Simulation summary

With HSE06, we obtain for the (001) face of CoLaSr (Cmcm) (film thickness 7.9 Å) an E_vac − E_F of 2.4 eV.

With r2SCAN+SOC, we obtain for the (110) face of Mo13W2 (P-1) (film thickness 8.4 Å) (remark: doubtful: a label or description may not fit the structure that was computed) an E_vac − E_F of 3.7 eV.

Calculations on the (100) face of Co2NiPt (I4/mmm) (film thickness 3.6 Å) with HSE12s (remark: doubtful: the cells may be in different spin or electronic states, so their differences needn't come from the stated change) yield an E_vac − E_F of 4.3 eV.

With r2SCAN-L, we obtain for the (100) face of NiPtSi (P4/nmm) (film thickness 12.4 Å) an E_vac − E_F of 4.8 eV.

Calculations on the (010) face of Ge4ScZr (Amm2) (film thickness 3.8 Å) with r2SCAN (remark: doubtful) yield an E_vac − E_F of 4.6 eV.

With vdW-DF3-opt2, we obtain for the (001) face of InPdSr (Pnma) (film thickness 16.9 Å) an E_vac − E_F of 2.9 eV.

With HSE06, we obtain for the (110) face of FeRuSnZr (F-43m) (film thickness 11.1 Å) (remark: doubtful: this k-mesh is coarse for a metal) an E_vac − E_F of 4.0 eV.

With LDA, we obtain for the (100) surface of YTi2Ga2 (I4/mmm) (4.0 Å film) an E_vac − E_F of 3.9 eV.

With PBEsol, we obtain for the (001) face of Nb3Ru (Cmcm) (film thickness 6.8 Å) an E_vac − E_F of 4.5 eV.

Calculations on the (010) face of SiW2 (Fddd) (film thickness 4.2 Å) with r2SCAN+SOC yield an E_vac − E_F of 4.2 eV.

With r2SCAN, we obtain for Se-site Sb (site 1 of 2) in a sheet of ordered GeS0.25Se0.5Te0.25 (site fraction 1/8) (remark: doubtful: it relaxed to a cell whose proportions differ from the given one's by over 8%) an E_vac − E_F of 4.5 eV.

With vdW-DF-cx, we obtain for the (100) face of Cu4YZn2 (I4/mmm) (film thickness 12.7 Å) an E_vac − E_F of 4.0 eV.

Calculations on a (10-10)-cut slab of AuCa6Sb2 (thickness ≈ 14 Å, indices referred to the ordered cell, Ba substituted for the outermost Ca) with PBEsol yield an E_vac − E_F of 2.0 eV.

With PBEsol, we obtain for the (110) surface of PtNi2CuAl4 (P4mm) (4.1 Å film) an E_vac − E_F of 4.8 eV.

Calculations on the (10-10) face of CaCu2Si (R-3m) (film thickness 4.7 Å) with HSE06 yield an E_vac − E_F of 3.0 eV.

With HSE06, we obtain for a (100)-cut slab of Cu3Pd (thickness ~7 Å, Cd replacing the outermost Cu atoms) an E_vac − E_F of 3.9 eV.

With MS0, we obtain for the (010) face of Ag4AlAu (Cmmm) (film thickness 18.8 Å) (remark: doubtful: the k-mesh, or the interpolation on it, may be too coarse) an E_vac − E_F of 4.3 eV.

With r2SCAN-L, we obtain for the (11-20) face of Cu2SnSr (R-3m) (film thickness 8.9 Å) an E_vac − E_F of 3.6 eV.

Calculations on the (001) face of NbScSi (P4/nmm) (film thickness 14.6 Å) with BLYP yield an E_vac − E_F of 1.8 eV.

Calculations on the (010) face of IrNiY2 (P2_1/m) (film thickness 6.1 Å) with HISS+SOC yield an E_vac − E_F of 3.5 eV.

Calculations on the (10-10) face of MgRh3Y2 (P-3m1) (film thickness 8.1 Å) with HSE06 yield an E_vac − E_F of 3.3 eV.

With PBEsol, we obtain for the (010) surface of Nb3As2P (Imm2) (15.2 Å film) an E_vac − E_F of 4.6 eV.

Calculations on the (100) surface of Nb3Ru4Cu (I4/mmm) (8.8 Å film) with PBEsol yield an E_vac − E_F of 4.6 eV.

With HSE06, we obtain for the (100) face of Au2BaBiSb (P4/nmm) (film thickness 9.9 Å) an E_vac − E_F of 3.8 eV.

With PBEsol, we obtain for the (100) face of AsScSr (I4/mmm) (film thickness 6.6 Å) an E_vac − E_F of 3.0 eV.

Calculations on the (11-20) surface of Ni3Si4 (R-3m) (9.0 Å film) with BLYP yield an E_vac − E_F of 4.3 eV.

Calculations on the (10-11) face of In4NiPt2 (R-3m) (film thickness 3.6 Å) with r2SCAN yield an E_vac − E_F of 4.1 eV.

Calculations on a (100)-cut slab of AuSi2Y2 (roughly 10 angstroms thick, using the ordered phase's crystallographic axes) with r2SCAN yield an E_vac − E_F of 3.0 eV.

Calculations on the (110) face of Co4GaSc5 (P4/mmm) (film thickness 4.4 Å) with r2SCAN yield an E_vac − E_F of 3.6 eV.

Calculations on the (010) face of Al3CuRu2 (Cmmm) (film thickness 12.5 Å) with BEEF-vdW yield an E_vac − E_F of 4.9 eV.

With HSE06, we obtain for the (110) face of Bi4Sc5Sn (I4/m) (film thickness 19.8 Å) an E_vac − E_F of 4.6 eV.

Calculations on the (110) face of GeHfRu2 (Fm-3m) (film thickness 8.8 Å) with BLYP yield an E_vac − E_F of 3.6 eV.